Computed values

1. BN (P-6m2), C substituting for N (site 1 of 2), 1 in 18: rev-vdW-DF2 lattice constant a 2.522 Å, lattice constant c 6.456 Å, mean distance from the doped site to its 3 nearest neighbours 1.506 Å, change in volume per atom 0.495 %
2. monoclinic TiSnSe4 (P2/m): PBE+D3(BJ) lattice constant a 5.837 Å, lattice constant b 3.638 Å, lattice constant c 6.603 Å, density 5.715 g/cm³, mean distance to the nearest neighbour 2.596 Å, β of the conventional cell 90.23 °
3. cubic ZrN, Nb atom occupying a Zr lattice site, 25% Nb substitution: PBE lattice constant a 4.552 Å, mean distance from the doped site to its 6 nearest neighbours 2.276 Å, change in volume per atom -2.892 %
4. Hg2SeTe (P3m1): LDA lattice constant a 4.418 Å, lattice constant c 7.236 Å, density 8.251 g/cm³, mean distance to the nearest neighbour 2.670 Å, shortest distance between two atoms 2.630 Å
5. rhombohedral GaYO3 (R-3c): r²SCAN lattice constant a 5.425 Å, lattice constant c 12.89 Å, density 6.264 g/cm³, mean distance to the nearest neighbour 2.014 Å, mean distance from Y to its 3 nearest neighbours 2.216 Å
6. cubic Sn5C3 (P-43m): PBE lattice constant a 5.511 Å
7. monoclinic NbSnS4 (P2/m): PBE+D3(BJ) lattice constant a 5.594 Å, lattice constant b 3.504 Å, lattice constant c 6.442 Å, density 4.470 g/cm³, mean distance to the nearest neighbour 2.492 Å, β of the conventional cell 90.70 °
8. orthorhombic NbWMoSi6 (Imm2): PBE lattice constant a 3.237 Å, lattice constant b 7.990 Å, lattice constant c 9.748 Å
9. orthorhombic Ba2ZrTaO6 (Cmmm), Na atom occupying a Ba lattice site, sublattice concentration 1/6: r²SCAN lattice constant a 5.842 Å, lattice constant b 5.844 Å, lattice constant c 8.273 Å, mean distance from the doped site to its 12 nearest neighbours 2.942 Å, change in volume per atom -1.335 %
10. monoclinic In6Ga2PAs7 (Pm), Ge atom occupying an As lattice site (site 2 of 7), sublattice concentration 1/14: r²SCAN lattice constant a 5.961 Å, lattice constant b 4.208 Å, lattice constant c 17.00 Å, mean distance from the doped site to its 4 nearest neighbours 2.603 Å, change in volume per atom 0.069 %
11. rocksalt ZrC: PBEsol lattice constant a 4.669 Å, density 6.737 g/cm³, mean distance to the nearest neighbour 2.334 Å, mean distance from C to its 6 nearest neighbours 2.334 Å [measured: a = 4.698 Å (face-centred cubic), density 6730 kg/m³]
12. CaZn5O6 (P3m1): PBEsol lattice constant a 3.303 Å, lattice constant c 15.97 Å
13. trigonal Hf3CN2 (P-3m1), Zr atom occupying a Hf lattice site (next to 6 N), +0.8% biaxial strain in the (0001) plane (cubic {111}), 8.33% Zr substitution: PBE lattice constant a 3.274 Å, lattice constant c 7.893 Å, mean distance from the doped site to its 6 nearest neighbours 2.308 Å, change in volume per atom 0.133 %
14. tetragonal Co3O4 (I41/amd): PBE (remark: doubtful) lattice constant a 5.682 Å, lattice constant c 8.029 Å
15. trigonal WSiC2 (P3m1), with -0.5% equibiaxial strain parallel to (0001) in the ordered crystal's frame: PBEsol lattice constant a 3.077 Å, lattice constant c 11.11 Å
16. VMoN2 (P-6m2): PBE lattice constant a 2.822 Å, lattice constant c 5.474 Å, density 7.693 g/cm³, mean distance to the nearest neighbour 2.113 Å, shortest distance between two atoms 2.099 Å